Calculated properties

With ωB97M-V/SMD//B3LYP-D4, we obtain for Hf-O bond breaking by H2O2(aq), without O-O scission, in HfO2 modeled as a Hf(OH)F2-OHf(OH)3 cluster (with 3 extra explicit water molecules and 1 M etchant, route where the new group first attaches to the metal) (remark: this method missed its lab check; includes the metal's uptake of water; the metal may hold too few waters; forms with a further bridge, which can be much lower, were left out) an electronic energy of the product complex relative to the separated reactants of -158.4 kJ/mol.
Calculations on Ga–As bond cleavage in Ga(OH)2(H2O)-AsH2 (a cluster model of GaAs) by HF in aqueous solution (with 4 extra explicit water molecules and 1 M etchant, route where the new group first attaches to the metal) with ωB97M-V/SMD//B3LYP-D4 (remark: this method missed its lab check; includes the metal's uptake of water; the metal may hold too few waters) yield an electronic energy of the product complex relative to the separated reactants of -73.6 kJ/mol.
Calculations on the O-O-bond-conserving cleavage of the Si-N bond of SiH(OH)2-NHSiH3 by anionic HO2⁻ in water (cluster model of silicon nitride) (with 3 extra explicit water molecules and 1 M etchant, via an associative route) with ωB97M-V/SMD//B3LYP-D4 (remark: this method missed its lab check) yield an electronic energy of the product complex relative to the separated reactants of -83.8 kJ/mol.
Calculations on Ta–O bond cleavage in TaO(OH)2-OTaO(OH)2 (a cluster model of Ta2O5) by H3PO4 in aqueous solution (explicit solvation +1 H₂O, etchant 1 mol·L⁻¹, initial binding of the incoming group at the metal) with ωB97M-V/SMD//B3LYP-D4 (remark: this method missed its lab check; includes the metal's uptake of water; the metal may hold too few waters; forms with a further bridge, which can be much lower, were left out) yield an electronic energy of the product complex relative to the separated reactants of -113.4 kJ/mol.
Calculations on Si-Si bond cleavage in Si(SiH3)(OH)2-SiH3 (a cluster model of silicon) by OH⁻ in aqueous solution (no further explicit waters, etchant at 1 mol/L, associative path) with ωB97M-V/SMD//B3LYP-D4 (remark: this method missed its lab check; with so few waters the separated reactants lie too high, so the etchant seems too reactive) yield an electronic energy of the product complex relative to the separated reactants of -186.0 kJ/mol.
Calculations on the aqueous cleavage of the Si-O bond of SiH(SiH3)2-OH (a cluster model of silicon) by F⁻ (3 further explicit waters, etchant at 1 mol/L, associative path) with ωB97M-V/SMD//B3LYP-D4 (remark: this method missed its lab check) yield an electronic energy of the product complex relative to the separated reactants of 23.7 kJ/mol.
With ωB97M-V/SMD//B3LYP-D4, we obtain for Si–Ge bond cleavage in Si(GeH3)(OH)2-GeH3 (a cluster model of SiGe) by HF2⁻ in aqueous solution (with 2 extra explicit water molecules and 1 M etchant, via an associative route) (remark: this method missed its lab check) an electronic energy of the product complex relative to the separated reactants of -146.2 kJ/mol.
With ωB97M-V/SMD//B3LYP-D4, we obtain for the aqueous cleavage of the Si-N bond of Si(NH2)(OH)2-NHSiH3 (a cluster model of silicon nitride) by H2F3⁻ (3 further explicit waters, etchant at 1 mol/L, associative path) (remark: this method missed its lab check) an electronic energy of the product complex relative to the separated reactants of -159.6 kJ/mol.
Calculations on Si-Si bond cleavage in Si(SiH3)2F-SiH3 (a cluster model of silicon) by NH2O⁻ in aqueous solution (with 3 extra explicit water molecules and 1 M etchant, via an associative route) with ωB97M-V/SMD//B3LYP-D4 (remark: this method missed its lab check) yield an electronic energy of the product complex relative to the separated reactants of -193.4 kJ/mol.
Calculations on the aqueous cleavage of the Si-Si bond of SiH2F-SiH3 (a cluster model of silicon) by HF2⁻ with NH4⁺ (3 further explicit waters, etchant at 1 mol/L, its parts already together, associative path) with ωB97M-V/SMD//B3LYP-D4 (remark: this method missed its lab check) yield an electronic energy of the product complex relative to the separated reactants of -173.8 kJ/mol.
With ωB97M-V/SMD//B3LYP-D4, we obtain for the aqueous cleavage of the Si-H bond of Si-H at a corner of a ten-atom cage cut from silicon and capped with H, as on a (111) face (a cluster model of silicon) by water (helped by NH3) (with 3 extra explicit water molecules and 1 M etchant, via an associative route) (remark: this method missed its lab check) an electronic energy of the product complex relative to the separated reactants of -52.9 kJ/mol.
Calculations on the acidic hydrolysis of Ge(OH)3-OSiH3 (model cluster for the oxide of SiGe) at its Ge–O bond using H3O⁺ in aqueous medium (with 2 extra explicit water molecules and 1 M etchant, via an associative route) with ωB97M-V/SMD//B3LYP-D4 (remark: this method missed its lab check; probably too high, as the hydronium must stay beside the bond) yield an electronic energy of the product complex relative to the separated reactants of -26.9 kJ/mol.
With ωB97M-V/SMD//B3LYP-D4, we obtain for the aqueous cleavage of the W-O bond of WO2(OH)-OWO2OH (a cluster model of WO3) by acetic acid (3 further explicit waters, etchant at 1 mol/L, a path on which the metal first binds the new group) (remark: this method missed its lab check; includes the metal's uptake of water; the metal may hold too few waters; forms with a further bridge, which can be much lower, were left out) an electronic energy of the product complex relative to the separated reactants of -91.4 kJ/mol.